Computed values

La2Y4Sn3O2 (lanthanum yttrium tin oxide) [I4/mmm, tetragonal]; HSE06 hybrid DFT; density of states within about 0.4 eV of the Fermi energy 0.464 states/eV per atom
La5Ag2Sb [I4/mcm], Cu substituting for Ag, 1 in 8; r2SCAN meta-GGA; density of states within about 0.4 eV of the Fermi energy 1.136 states/eV per atom